[r²SCAN ΔSCF] hafnium zirconium oxide (HfZrO4) (space group Pc), (Ta_Hf + V_Zr) complex, polar orthorhombic phase, Hf and Zr in alternate (001) planes, charge -3, atom: Ta with 7 O at 1.83 to 2.24 Å, part of the defect (remark: such values missed their lab check, which had only other elements; the frozen core may make Ta's shifts 10 to 20% too large): core-level Ta 4f binding-energy shift (relative to Ta on Hf's site at charge +1) = -0.85 eV, initial-state part of the Ta 4f shift (relative to Ta on Hf's site at charge +1) = -0.89 eV, final-state (screening) part of the Ta 4f shift (relative to Ta on Hf's site at charge +1) = 0.04 eV
[PBEsol ΔSCF on r²SCAN geometries] monoclinic HfO2 (space group P2_1/c), (Ta_Hf + Zr_Hf) complex, charge +1, atom: Ta with 7 O at 1.94 to 2.21 Å, part of the defect (remark: such values missed their lab check, which had only other elements; the frozen core may make Ta's shifts 10 to 20% too large): core-level Ta 4f binding-energy shift (relative to Ta on Hf's site at charge +1) = -0.02 eV
[r²SCAN ΔSCF] TaN(001)/a-HfO2/TaN(001) MIM structure with 4.8 added oxygen atoms per nm², Ta atom (bonded to 6 N at 1.85 to 2.66 Å; bonded to the added N; 0.3 Å outside the electrode's outer plane) at N on O's site (2.1 Å into the amorphous HfO2 from the electrode's outer plane) in a stack (remark: atoms' shifts narrowly missed their lab check; one small model of the interface; the stack has a lower, rebuilt form; includes a wider rearrangement of the stack): core-level Ta 4f binding-energy shift (relative to the same atom without the defect) = 0.25 eV